Formula & Space group & System & Method & Result \\
\hline
Y2Ir2Al3 & C2/m & - & r2SCAN & electric field gradient V$_{zz}$ at Ir 17.2 ×10²¹ V/m²; Ir quadrupolar asymmetry parameter η$_{Q}$ 0.91; absolute value of eQV_zz/h at the iridium nucleus 339 MHz; highest zero-field quadrupole resonance frequency of the Ir nuclei 191 MHz \\
Ce2PtGa & Amm2 & - & r2SCAN & electric field gradient V$_{zz}$ at Pt 27.5 ×10²¹ V/m²; Pt quadrupolar asymmetry parameter η$_{Q}$ 0.26; Ga quadrupolar asymmetry parameter η$_{Q}$ 0.09 \\
Ga$_{2}$BiAs & I$\bar{4}$2d, no. 122 & - & r²SCAN+rVV10 & electric field gradient V$_{zz}$ at Bi -1.72 ×10²¹ V/m² \\
Ti$_{6}$PtC$_{4}$ & Cmcm, no. 63 & - & r2SCAN & electric field gradient V$_{zz}$ at Pt -28.0 ×10²¹ V/m²; Pt quadrupolar asymmetry parameter η$_{Q}$ 0.63 \\
LaNiPtSn$_{2}$ & P4/nmm, no. 129 & - & r2SCAN & electric field gradient V$_{zz}$ at Pt -3.94 ×10²¹ V/m²; Pt quadrupolar asymmetry parameter η$_{Q}$ 0.00 \\
Y$_{2}$IrPt$_{3}$Si$_{4}$ & P$\bar{4}$m2, no. 115 & - & r2SCAN & electric field gradient V$_{zz}$ at Ir -17.5 ×10²¹ V/m²; Ir quadrupolar asymmetry parameter η$_{Q}$ 0.00; absolute value of eQV_zz/h at the iridium nucleus 346 MHz; highest zero-field quadrupole resonance frequency of the Ir nuclei 173 MHz \\
IrPd2Zn4 & I4/mmm & - & r2SCAN & electric field gradient V$_{zz}$ at Ir 12.2 ×10²¹ V/m²; Ir quadrupolar asymmetry parameter η$_{Q}$ 0.00; absolute value of eQV_zz/h at the iridium nucleus 241 MHz; highest zero-field quadrupole resonance frequency of the Ir nuclei 121 MHz \\
Pd15PtSn4 & P4/mmm & - & r2SCAN & electric field gradient V$_{zz}$ at Pt -5.56 ×10²¹ V/m²; Pt quadrupolar asymmetry parameter η$_{Q}$ 0.00 \\
CaRuIr2Ga4 & R-3m & - & r2SCAN & electric field gradient V$_{zz}$ at Ir -1.69 ×10²¹ V/m²; Ir quadrupolar asymmetry parameter η$_{Q}$ 0.00; absolute value of eQV_zz/h at the iridium nucleus 33.3 MHz; highest zero-field quadrupole resonance frequency of the Ir nuclei 16.7 MHz \\
LaPtZn$_{2}$ & Cmcm, no. 63 & - & r2SCAN & electric field gradient V$_{zz}$ at Zn -1.71 ×10²¹ V/m² \\
Rb$_{2}$IrBrCl$_{5}$ & I4mm, no. 107 & - & r²SCAN+rVV10 & electric field gradient V$_{zz}$ at Ir 6.13 ×10²¹ V/m²; Ir quadrupolar asymmetry parameter η$_{Q}$ 0.00 \\
La$_{5}$ZnGe$_{2}$ & I4/mcm, no. 140 & - & r2SCAN & electric field gradient V$_{zz}$ at Zn 0.96 ×10²¹ V/m²; Zn quadrupolar asymmetry parameter η$_{Q}$ 0.00; absolute value of eQV_zz/h at the zinc nucleus 2.83 MHz; highest zero-field quadrupole resonance frequency of the Zn nuclei 0.848 MHz; electric field gradient V$_{zz}$ at Ge 8.93 ×10²¹ V/m²; Ge quadrupolar asymmetry parameter η$_{Q}$ 0.32 \\
Sc3CoSn & P63/mmc & 119Sn Mössbauer spectrum & r2SCAN & electric field gradient V$_{zz}$ at Sn -8.30 ×10²¹ V/m² \\
NdAuGe & P6$_{3}$mc, no. 186 & - & r2SCAN & electric field gradient V$_{zz}$ at Au 36.8 ×10²¹ V/m²; Au quadrupolar asymmetry parameter η$_{Q}$ 0.00; absolute value of eQV_zz/h at the gold nucleus 487 MHz; highest zero-field quadrupole resonance frequency of the Au nuclei 243 MHz \\
Cr(O2)F2 & C2/m & - & r²SCAN+rVV10 & electric field gradient V$_{zz}$ at Cr -4.93 ×10²¹ V/m²; Cr quadrupolar asymmetry parameter η$_{Q}$ 0.37; absolute value of eQV_zz/h at the chromium nucleus 17.9 MHz; highest zero-field quadrupole resonance frequency of the Cr nuclei 9.14 MHz; electric field gradient V$_{zz}$ at O 21.6 ×10²¹ V/m²; O quadrupolar asymmetry parameter η$_{Q}$ 0.72 \\
Mg$_{2}$Ir$_{2}$Zn & P4/mbm, no. 127 & - & r2SCAN & electric field gradient V$_{zz}$ at Ir -9.65 ×10²¹ V/m²; Ir quadrupolar asymmetry parameter η$_{Q}$ 0.37 \\
Sr$_{2}$Pt$_{2}$GaAl & Ibam, no. 72 & - & r2SCAN & electric field gradient V$_{zz}$ at Pt 6.26 ×10²¹ V/m²; Pt quadrupolar asymmetry parameter η$_{Q}$ 0.11 \\
CaPtGe & Pnma & - & r2SCAN & electric field gradient V$_{zz}$ at Pt 19.8 ×10²¹ V/m²; Pt quadrupolar asymmetry parameter η$_{Q}$ 0.27 \\
MgPdAu & P63/mmc & - & r2SCAN & electric field gradient V$_{zz}$ at Au 13.0 ×10²¹ V/m²; Au quadrupolar asymmetry parameter η$_{Q}$ 0.00; absolute value of eQV_zz/h at the gold nucleus 173 MHz; highest zero-field quadrupole resonance frequency of the Au nuclei 86.3 MHz \\
Ba$_{8}$Pd$_{2}$Ag & C2/m, no. 12 & - & r2SCAN & electric field gradient V$_{zz}$ at Pd -5.27 ×10²¹ V/m²; Pd quadrupolar asymmetry parameter η$_{Q}$ 0.28; absolute value of eQV_zz/h at the palladium nucleus 84.1 MHz; highest zero-field quadrupole resonance frequency of the Pd nuclei 24.8 MHz; electric field gradient V$_{zz}$ at Ag 4.16 ×10²¹ V/m²; Ag quadrupolar asymmetry parameter η$_{Q}$ 0.74 \\
IrGa$_{3}$ & Cmcm, no. 63 & - & r2SCAN & electric field gradient V$_{zz}$ at Ir 20.4 ×10²¹ V/m²; Ir quadrupolar asymmetry parameter η$_{Q}$ 0.59; absolute value of eQV_zz/h at the iridium nucleus 403 MHz; highest zero-field quadrupole resonance frequency of the Ir nuclei 213 MHz \\
NiAu$_{6}$Zn$_{12}$ & R$\bar{3}$m, no. 166 & - & r2SCAN & electric field gradient V$_{zz}$ at Au -17.8 ×10²¹ V/m²; Au quadrupolar asymmetry parameter η$_{Q}$ 0.80 \\
Ba3NiRuIrO9 & P-3m1 & - & r²SCAN+U & electric field gradient V$_{zz}$ at Ir 8.78 ×10²¹ V/m²; Ir quadrupolar asymmetry parameter η$_{Q}$ 0.00 \\
W$_{2}$FePt & I4/mmm, no. 139 & - & r2SCAN & electric field gradient V$_{zz}$ at W 2.13 ×10²¹ V/m²; electric field gradient V$_{zz}$ at Pt -15.5 ×10²¹ V/m²; Pt quadrupolar asymmetry parameter η$_{Q}$ 0.00 \\
CaMgPt$_{2}$Ge$_{2}$ & P$\bar{3}$m1, no. 164 & - & r2SCAN & electric field gradient V$_{zz}$ at Pt 20.2 ×10²¹ V/m²; Pt quadrupolar asymmetry parameter η$_{Q}$ 0.00 \\
TaNbIr2 & P4/mmm & - & r2SCAN & electric field gradient V$_{zz}$ at Ta 0.40 ×10²¹ V/m²; absolute value of eQV_zz/h at the tantalum nucleus 30.6 MHz; highest zero-field quadrupole resonance frequency of the Ta nuclei 6.56 MHz; electric field gradient V$_{zz}$ at Nb -0.25 ×10²¹ V/m² \\
Ag$_{14}$AuAl & Amm2, no. 38 & - & r2SCAN & electric field gradient V$_{zz}$ at Au -3.65 ×10²¹ V/m²; Au quadrupolar asymmetry parameter η$_{Q}$ 0.03; absolute value of eQV_zz/h at the gold nucleus 48.3 MHz; highest zero-field quadrupole resonance frequency of the Au nuclei 24.1 MHz; Al quadrupolar asymmetry parameter η$_{Q}$ 0.08 \\
Y$_{2}$Au$_{2}$Bi & P4/mbm, no. 127 & - & r²SCAN+rVV10 & electric field gradient V$_{zz}$ at Au 11.3 ×10²¹ V/m²; Au quadrupolar asymmetry parameter η$_{Q}$ 0.70; absolute value of eQV_zz/h at the gold nucleus 150 MHz; highest zero-field quadrupole resonance frequency of the Au nuclei 80.8 MHz \\
ScCoIrSi2 & I-4m2 & - & r2SCAN & electric field gradient V$_{zz}$ at Ir 3.53 ×10²¹ V/m²; Ir quadrupolar asymmetry parameter η$_{Q}$ 0.00; absolute value of eQV_zz/h at the iridium nucleus 69.7 MHz; highest zero-field quadrupole resonance frequency of the Ir nuclei 34.9 MHz \\
Mg6PtIn & R-3m & - & r2SCAN & electric field gradient V$_{zz}$ at Pt 2.37 ×10²¹ V/m²; Pt quadrupolar asymmetry parameter η$_{Q}$ 0.00 \\
SrScIrO6 & P312 & - & r2SCAN & electric field gradient V$_{zz}$ at Ir 2.22 ×10²¹ V/m²; Ir quadrupolar asymmetry parameter η$_{Q}$ 0.00; absolute value of eQV_zz/h at the iridium nucleus 43.7 MHz; highest zero-field quadrupole resonance frequency of the Ir nuclei 21.9 MHz \\
SrIrPdGe$_{2}$ & I$\bar{4}$m2, no. 119 & - & r2SCAN & electric field gradient V$_{zz}$ at Ir -10.5 ×10²¹ V/m²; Ir quadrupolar asymmetry parameter η$_{Q}$ 0.00 \\